Formula	Space group	Case	Theory	Result
Ge	Fd3̄m	periodically ordered alloy containing 1 Sn_Ge per 16 Ge lattice sites, neutral Ge15Sn cell of symmetry R3m, in tension along [111], other stresses relaxed	r2SCAN	strain energy (at 15% tensile strain) 177.3 meV/atom; strain energy (at 17.5% tensile strain) 225.3 meV/atom; strain energy (at 20% tensile strain) 272.9 meV/atom
AsIn	F4̄3m	in shear on (001) along [100], other stresses relaxed	r2SCAN	strain energy (at 1.4% shear strain) 0.7 meV/atom; strain energy (at 3.5% shear strain) 4.1 meV/atom; strain energy (at 7% shear strain) 16.7 meV/atom; strain energy (at 10.5% shear strain) 37.5 meV/atom; strain energy (at 14% shear strain) 66.2 meV/atom; strain energy (at 17.5% shear strain) 103.0 meV/atom